DFT results

With r2SCAN+rVV10, we obtain for a freestanding (110)-oriented tetragonal ZrO2 (P42/nmc) thin film with a thickness of 3 cation layers (Miller indices referred to a 3.6 × 3.6 × 5.2 Å cell, clean surface) (remark: not checked against measurements; the film left that phase as it relaxed, and what it became depends on the search) a slab energy in excess of the bulk crystal divided by the total area of both surfaces of 1.617 J m-2, an energy measured from that of the bulk P21/c monoclinic structure of 950.8 meV per cation and an absolute vacuum-level difference between the two surfaces of 0.02 eV.

With HSE06 on r2SCAN+rVV10 geometries, we obtain for a freestanding (101)-oriented tetragonal Hf0.5Zr0.5O2 (P42/nmc) thin film with a thickness of 2 cation layers (indexed on a 3.6 × 3.6 × 5.2 Å cell, Hf and Zr in alternate planes, in-plane lattice relaxed, with areas as cut, bare) (remark: not checked against measurements; the film left that phase as it relaxed, and what it became depends on the search) a slab energy in excess of the bulk crystal divided by the total area of both surfaces of 0.750 J m-2, an energy measured from that of the bulk P21/c monoclinic structure of 652.7 meV per cation and an absolute vacuum-level difference between the two surfaces of 0.00 eV.

With r2SCAN+rVV10, we obtain for a freestanding (110)-oriented tetragonal HfO2 (P42/nmc) thin film with a thickness of 2 cation layers (both surfaces with 2 × (2 F in place of one O) per 26 Å² cell each, indexed to a 3.6 Å × 3.6 Å × 5.2 Å cell) (remark: not checked against measurements; the film left that phase as it relaxed, and what it became depends on the search) a surface excess energy per unit area, averaged over the top and bottom surfaces and referenced to the crystal and free HF and H2O at 0 K of -1.543 J m-2, an energy measured from bulk monoclinic (P21/c) and reservoirs of free HF and H2O at 0 K of -1124.0 meV per cation and an absolute vacuum-level difference between the two surfaces of 0.00 eV.